Crystal & Case & Functional & Nuclear quadrupole coupling constant of ¹¹B [MHz] & N↑ − N↓ in the atom's Voronoi cell [electrons] \\
\hline
cubic BN & $\mathrm{Co_{B}}$ defect, charge -1, spin 3/2, about Td symmetry, nucleus: B with 4 N at 1.50 to 1.58 Å, 2.59 Å from the atom with the most spin, mean of 12 alike & r2SCAN on HSE06 geometries & -0.62 & 0.008 \\